* Mn4CoGaN2 (P-6m2): r²SCAN d ln M/d ln V 0.98, bulk modulus under hydrostatic loading 104 GPa
* LaCe5N6 (C2/m): r²SCAN d ln M/d ln V 3.50, bulk modulus under hydrostatic loading 120 GPa
* Sc7Si2Te2 (Imm2): r²SCAN d ln M/d ln V 1.65, bulk modulus under hydrostatic loading 78.0 GPa
* DyFe4Si2 (Pnnm): r²SCAN (remark: 4f moments left out) d ln M/d ln V 0.87, bulk modulus under hydrostatic loading 134 GPa
* YC (C2/m): r²SCAN+rVV10 d ln M/d ln V -6.43, bulk modulus under hydrostatic loading 60.4 GPa
* LaMnGe2 (P21/m): r²SCAN d ln M/d ln V 0.71, bulk modulus under hydrostatic loading 70.8 GPa
* MnScSe3 (R-3): r²SCAN d ln M/d ln V 0.52, bulk modulus under hydrostatic loading 65.9 GPa
* Mn4Rh2As3 (Amm2): r²SCAN d ln M/d ln V 0.67, bulk modulus under hydrostatic loading 110 GPa
* ZrCrPt6 (P4/mmm): r²SCAN d ln M/d ln V 0.48, bulk modulus under hydrostatic loading 235 GPa
* Sr2NiRh4Sb3 (P-4m2): r²SCAN d ln M/d ln V 2.00, bulk modulus under hydrostatic loading 108 GPa
* Sc2Zr4In3 (C2/m): r²SCAN d ln M/d ln V 2.25, bulk modulus under hydrostatic loading 84.3 GPa
* Hf2Co2Ga (Immm): r²SCAN d ln M/d ln V 3.18, bulk modulus under hydrostatic loading 156 GPa